DFT results

Within r2SCAN, Na_Ga at an a-type edge threading dislocation in gallium nitride (GaN) (space group P6₃mc) (Burgers vector 1/3⟨11-20⟩, line along [0001], glide plane (1-100), core structure: 5/7 ring, one defect per 10.4 Å of line) (remark: this method missed its lab check in Si) is found to have a binding energy to the dislocation (positive = attractive) at a Fermi level 1.14 eV above the VBM of 2.38 eV and a binding energy to the dislocation (positive = attractive) at a Fermi level 1.99 eV above the VBM of 1.80 eV. Copper interstitial at the Al-core 30-degree Shockley partial in aluminum antimonide (AlSb) (space group F4̄3m) (Burgers vector 1/6⟨112⟩, line along ⟨110⟩, glide plane (111), core structure: glide set, with its core atoms paired along the line, one defect per 17.5 Å of line) was studied in HSE06 on r2SCAN geometries (remark: the same calculation in r2SCAN missed its lab check in Si; includes the potential of a charged line, which depends on the cell), where its dislocation binding energy of the defect with charge +1, positive if attractive equals 0.48 eV. Interstitial B at the C core of the basal 90° Shockley partial in SiC (space group P63mc) (4H polytype, Burgers vector 1/3⟨1-100⟩, line along ⟨11-20⟩, glide plane (0001), core structure: glide set, with the single-period reconstruction, one defect per 12.3 Å of line) was studied in HSE06 on r2SCAN geometries (remark: the same calculation in r2SCAN missed its lab check in Si; the clean core has a lower form, which was corrected for), where its binding energy to the dislocation (positive = attractive) for a mid-gap Fermi level, charge state -1 at the core and +1 in the bulk equals 4.77 eV, its dislocation binding energy of the defect with charge +1, positive if attractive equals 4.71 eV and its dislocation binding energy of the defect with charge -1, positive if attractive equals 6.86 eV. Within PBEsol, Ag_Ta at the 71° mixed 1/2⟨111⟩ dislocation in tantalum (Ta) (space group Im3̄m) (Burgers vector b = 1/2⟨111⟩, ξ = ⟨111⟩, glide on (110), linear defect density of 1 per 8.5 Å) (remark: the same calculation in r2SCAN missed its lab check) is found to have a defect–dislocation binding energy, positive for attraction of 0.16 eV. Y_Al at an a-type edge threading dislocation in aluminum nitride (AlN) (space group P6₃mc) (Burgers vector 1/3⟨11-20⟩, line along [0001], glide plane (1-100), core structure: 4 ring, one defect per 10.0 Å of line) was studied in dielectric-dependent r2SCAN hybrid on r2SCAN geometries (remark: the same calculation in r2SCAN missed its lab check in Si; the clean core has a lower form, which was corrected for), where its dislocation binding energy of the defect with charge 0, positive if attractive equals 3.85 eV. Cu on Ga's site at the As core of the Lomer edge dislocation in GaAs (space group F-43m) (Burgers vector 1/2⟨110⟩, line along ⟨110⟩, glide plane (001), core structure: 5/7 ring, one defect per 16.0 Å of line) was studied in HSE06 on r2SCAN geometries (remark: the same calculation in r2SCAN missed its lab check in Si; includes the potential of a charged line, which depends on the cell; the crystal between the cell's cores is strongly sheared), where its binding energy to the dislocation (positive = attractive) at a Fermi level 0.28 eV above the VBM equals 1.16 eV and its binding energy to the dislocation (positive = attractive) at a Fermi level 0.69 eV above the VBM equals 1.37 eV. Ge_i at the undissociated 60° dislocation core in silicon (Si) (space group Fd3̄m) (Burgers vector 1/2⟨110⟩, line along ⟨110⟩, glide plane (111), core structure: glide set, with a 5/7 ring and its core atoms paired along the line, one defect per 15.4 Å of line) was studied in r2SCAN (remark: this method missed its lab check; the clean dislocation would itself be charged), where its binding energy to the dislocation (positive = attractive) for a mid-gap Fermi level, charge state 0 at the core and +2 in the bulk equals 2.46 eV. Within HSE06 on r2SCAN geometries, In_P at the P core of the 30° Shockley partial dislocation in indium phosphide (InP) (space group F4̄3m) (Burgers vector 1/6⟨112⟩, line along ⟨110⟩, glide plane (111), core structure: glide set, with its core atoms paired along the line, one defect per 16.7 Å of line) (remark: the same calculation in r2SCAN missed its lab check in Si) is found to have a binding energy to the dislocation (positive = attractive) for a mid-gap Fermi level, charge state 0 at the core and +1 in the bulk of 1.51 eV, a dislocation binding energy of the defect with charge 0, positive if attractive of 1.56 eV and a dislocation binding energy of the defect with charge -1, positive if attractive of 1.49 eV. Y on Nb's site at the 1/2⟨111⟩ screw dislocation in Nb (space group Im-3m) (Burgers vector 1/2⟨111⟩, line along ⟨111⟩, one defect per 8.5 Å of line) was studied in PBEsol (remark: the same calculation in r2SCAN missed its lab check in other metals), where its defect–dislocation binding energy, positive for attraction equals 0.41 eV. Ag on an interstitial site at the Te core of the interstitial-type Frank partial dislocation in cadmium telluride (CdTe) (space group F4̄3m) (b = 1/3⟨111⟩, line direction ⟨110⟩, stacking fault on (111), lowest-energy core structure found, one defect per 18.5 Å of dislocation line) was studied in dielectric-dependent r2SCAN hybrid on r2SCAN geometries (remark: the same calculation in r2SCAN missed its lab check in Si; the clean core has a lower form, which was corrected for; includes the potential of a charged line, which depends on the cell), where its dislocation binding energy of the defect with charge +1, positive if attractive equals 0.74 eV. Mg solute substituting for Au at the 60° dislocation with Burgers vector 1/2⟨110⟩ in gold (Au) (space group Fm3̄m) (Burgers vector b = 1/2⟨110⟩, ξ = ⟨110⟩, glide on (111), linear defect density of 1 per 8.7 Å) was studied in r2SCAN on PBEsol geometries (remark: this method missed its lab check in other metals), where its defect–dislocation binding energy, positive for attraction equals 0.01 eV. C-site Ge impurity at the 90-degree Shockley partial dislocation in carbon (C) (space group Fd3̄m) (Burgers vector 1/6⟨112⟩, line along ⟨110⟩, glide plane (111), core structure: glide set, with the double-period reconstruction, one defect per 10.1 Å of line) was studied in HSE06 on r2SCAN geometries (remark: the same calculation in r2SCAN missed its lab check in Si), where its binding energy to the dislocation (positive = attractive) at a Fermi level 0.01 eV above the VBM equals 3.23 eV and its binding energy to the dislocation (positive = attractive) at a Fermi level 4.81 eV above the VBM equals 3.91 eV.